Formula	Space group	Case	Theory	Remark	Result
α-Ga2O3	R-3c	platinum atom occupying a gallium lattice site	r2SCAN with HSE06 band edges	spin-orbit coupling matters here, and is left out; less sure for a partly filled d or f shell; the host's gap may be too narrow	(+2/+1) CTL above the VBM 0.77 eV; (+2/+1) CTL below the CBM 3.87 eV
gaseous Rh(PF3)3	-	name: tris(trifluorophosphine)rhodium	r2SCAN-D4//ωB97X-D3(BJ)	not checked against measurements	first vertical ionization energy 8.23 eV; IP_ad 7.38 eV; vertical electron affinity (VEA) 2.17 eV; electron affinity E(optimized neutral) − E(optimized anion) 3.19 eV; anion VDE 4.07 eV
step from cyclo[CCHCH(O)CHCHCH]* and O* (initial state) to cyclo[CCCH(O)CHCHCH]* and OH* (final state) on the Mo(110) facet	-	-	harmonic transition-state theory on optB88-vdW//rev-vdW-DF2	the same calculation in rev-vdW-DF2 missed its lab check on barriers	log10 of the forward reaction rate per site in s⁻¹ at unit coverages and 200 °C -7.1; log10 of the forward reaction rate per site in s⁻¹ at unit coverages and 300 °C -3.6; log10 of the forward reaction rate per site in s⁻¹ at unit coverages and 400 °C -1.1; log10 of the backward rate constant in site⁻¹ s⁻¹ at 300 °C and unit coverages 5.6
gas-phase reaction NiCp2 + H2 → NiCpH + CpH	-	-	r2SCAN-D4//PBE0-D3(BJ)	not checked against measurements	298 K reaction enthalpy 168.1 kJ/mol
otherwise clean Si(001)-(2×1) with one subsurface Sn atom directly below the reaction site	-	reaction H* + H* → H2(g) (recombinative desorption) at the two atoms of one dimer (Si-H and Si-H), periodic surface cell, 2.36 nm²	HSE06-D3(BJ)//r2SCAN+rVV10	r2SCAN+rVV10 missed its lab check on barriers	activation barrier 2.44 eV; reverse barrier height with respect to the products in their adsorbed state 0.52 eV
dissociation of CH2CHC* into CHCHC* and H* on the Si-terminated HfSi(210) surface (lattice parameters b < c < a)	-	-	harmonic transition-state theory on r2SCAN+rVV10//rev-vdW-DF2	the same calculation in rev-vdW-DF2 missed its lab check on barriers	log10 k_fwd (s⁻¹) at 200 °C 2.6; log10 k_fwd (s⁻¹) at 300 °C 4.4; log10 k_fwd (s⁻¹) at 400 °C 5.6; log10 of the backward rate constant in site⁻¹ s⁻¹ at 300 °C and unit coverages 5.1
amorphous 4:2:3 indium-gallium-zinc oxide	-	interstitial H (charge 0; with a neutral H atom or a hole on O)	HSE06 on r2SCAN geometries	not checked against measurements; a learned potential made the glass; such forms are almost never the stable ones; most sites ionize in HSE06	mean overall electron spin resonance rms line width due to In, Ga and H hyperfine structure across 4 sites 21.9 mT; lowest root-mean-square width of the overall ESR hyperfine envelope from In, Ga and H nuclei among 4 sites 19.6 mT; highest root-mean-square width of the overall ESR hyperfine envelope from In, Ga and H nuclei among 4 sites 26.0 mT; 1σ variation in the total rms hyperfine broadening of the ESR spectrum by In, Ga and H nuclei over 4 sites 2.9 mT
the aqueous cleavage of the Si-Br bond of SiH3-Br by F⁻	-	3 further explicit waters, etchant at 1 mol/L, associative path	DLPNO-CCSD(T)/CBS//B3LYP-D4 plus ωB97M-V/SMD solvation	this method missed its lab check; no saddle was found, so a constrained structure stands in for it	ΔG‡(TS2) with respect to the separated reactants for Si–Br bond scission at 25 °C -24.6 kJ/mol
Ge (Fd-3m) with As on 1.56% of the Ge sites (6.8×10²⁰ cm⁻³)	-	periodic array of neutral dopants, at the undoped r2SCAN lattice, no spin-orbit coupling, conduction band edge taken at L	LAK on r2SCAN geometries	not checked against measurements	number of free electrons per dopant atom 1
hydrogenated amorphous silicon carbide (SiC:H) with 42% H (modelled as Si40C44H60)	-	reaction Si-H + NH3 → Si-NH2 + H2 of one molecule with one Si-H bond, at one 1.5 Å bond picked for a low transition state, with the attacked Si bonded to 1 H and 3 C, and the leaving H to 1 Si	r2SCAN+rVV10	barely checked against measurements; the glass is a bond-switching model; other bonds change too; probably about 0.2 eV too low, to judge by coupled cluster on molecules	relative TS energy ΔE_TS (w.r.t. the gas-phase reactant and guest-free glass) 1.50 eV; activation energy E_a from the lowest-energy pre-reaction state at the bond 1.79 eV
the gas-phase dissociative electron attachment e⁻ + FeCp(CO) → Fe(CO)⁻ + Cp	-	-	ωB97M-V//ωB97X-D3(BJ)	not checked against measurements; spin-contaminated	minimum energy thermochemically required for the reaction at 0 K 3.15 eV
gaseous YCl2(SMe)⁺	-	doublet, cation of: dichloro(methanethiolato)yttrium	ωB97X-D3(BJ)	-	Y–Cl distance (center to ligand) 2.372 Å; Y–S separation 2.739 Å; angle Cl-Y-Cl 115 °; minimum bond angle θ(Cl–Y–S) 94 °; largest Cl–Y–S bond angle 96 °
reactant complex of the gas-phase reaction Al(CH3CH(CH3)O)(CH3)2 + Si(OH)(NH2)3 → Al(OSi(NH2)3)(CH3)2 + CH3CH(CH3)OH	-	singlet; second reactant: a molecular model of a silanol on nitride; surface modeled: silicon nitride	r2SCAN-D4//ωB97X-D3(BJ)	not checked against measurements	H_rel (298 K, separated reactants as zero) -135.9 kJ/mol
amorphous InGaZnO4 surface at a coverage of 6.9 OH per nm²	-	surface O atom (bonded to Zn and Ga, and to C of the adsorbate; 0.5 Å below the adsorbate-free surface's top heavy atom) beside intact adsorbed C2H4, adsorbate coverage of 0.86 per nm²	PBEsol ΔSCF on r2SCAN+rVV10 geometries	its lab check passed, but had no case like this; one small patch, and a learned potential made the glass; the surface is metastable, as it has a lower form; a bond of the surface opens	O 1s BE (vs. E_vac of the adsorbate-free surface, one-point calibration to experiment) 536.40 eV; O 1s chemical shift referenced to the substrate's own O 1s line 1.76 eV
an isolated pair of neutral P and Ru atoms	-	lowest electronic state found, the interaction energy over the bare nuclei's repulsion	scalar-relativistic r2SCAN	not checked against measurements	Coulomb screening function at an internuclear distance of 0.2 Å 0.248; Coulomb screening function at an internuclear distance of 0.25 Å 0.190; Coulomb screening function at an internuclear distance of 0.3 Å 0.150; Coulomb screening function at an internuclear distance of 0.35 Å 0.122; Coulomb screening function at an internuclear distance of 0.4 Å 0.0988; Coulomb screening function at an internuclear distance of 0.45 Å 0.0793
rutile O2Sn	-	carbon atom occupying an oxygen lattice site, charge -1, spin 1/2, about C2v symmetry, nucleus: C with 3 Sn at 2.06 to 2.08 Å, part of the defect and with the most spin	HSE06 hybrid DFT	-	¹³C hyperfine tensor eigenvalue with the smallest absolute value 15.4 MHz; ¹³C hyperfine tensor eigenvalue with the second-largest absolute value 16.5 MHz; largest-magnitude principal value of the ¹³C hyperfine tensor 231 MHz; core-polarization correction to the ¹³C Fermi-contact hyperfine coupling -85.6 MHz
amorphous SiO2 with 4.1 F per nm²	-	Mo(CO)6 adsorbed, 1.45 nm² cell	HSE06-D3(BJ)//r2SCAN+rVV10	not checked against measurements; one patch of a glass that a learned potential made; the slab has a lower form	E_ads of the molecule (negative = bound) -0.74 eV
amorphous 3:1:1 indium-gallium-zinc oxide	-	In atom (bonded to 6 O at 2.08 to 2.53 Å), defect-free, melt-quenched sample 4	LAK on r2SCAN geometries	such values missed their lab check, which had only other elements; a learned potential made the glass	C_Q(¹¹⁵In) -268 MHz
the reaction CH3O* → CH3* + O* on Al/Sc-terminated Al3Sc(111)	-	-	rev-vdW-DF2	this method missed its lab check	activation barrier relative to the adsorbed reactant 1.03 eV
bare ruthenium (0001) substrate	-	band of the Ru-C stretch of CH bonded to two C and Ru (mixed with the skeletal bend at CH bonded to two C and Ru; the higher in wavenumber of 2 such; one mode per cell) at the reacting site after the step aniline → NHPh* + H* (aniline dissociates at a bond to H), supercell cross-section 1.0 nm²	r2SCAN+rVV10	such values missed their lab check in r2SCAN+rVV10; the product may have lower forms	harmonic vibrational wavenumber ν̃ 519 cm^-1; harmonic frequency of the deuterated isotopologue (D replacing H) 481 cm^-1
two-atom system of uncharged C and Hg in free space	-	lowest electronic state found, unrestricted calculation	scalar-relativistic r2SCAN	-	⟨S²⟩ value at R = 0.2 Å 0.00; ⟨S²⟩ value at R = 0.25 Å 0.00; ⟨S²⟩ value at R = 0.3 Å 0.00; ⟨S²⟩ value at R = 0.35 Å 0.00; ⟨S²⟩ value at R = 0.4 Å 0.00; ⟨S²⟩ value at R = 0.45 Å 0.00
Ir(111) with an adatom	-	reaction Ir(HCOO)* → Ir(HCOO)(g) at the added Ir atom (originally bonded to 3 Ir), 1.59 nm^2 surface supercell	RPBE//r2SCAN+rVV10	not checked against measurements; another spin state is close in energy	energy change on desorption of the etch product 4.89 eV
β-F3Y	-	germanium atom occupying an yttrium lattice site	r2SCAN meta-GGA	-	number of unpaired electrons in the +1 charge state 0.0; number of unpaired electrons in the -1 charge state 0.0; number of unpaired electrons in the -2 charge state 1; number of unpaired electrons in the -3 charge state 0.0; local magnetic moment on the Ge atom in charge state -2, within its PAW sphere 0.42 μB
the gas-phase reaction SnH3(SiMe3) → SnH2 + SiHMe3	-	-	PBE0-D3(BJ)	not checked against measurements	298 K reaction enthalpy 109.4 kJ/mol; molar reaction entropy Δ_rS_m at 298 K and 1 bar 146 J/(mol K)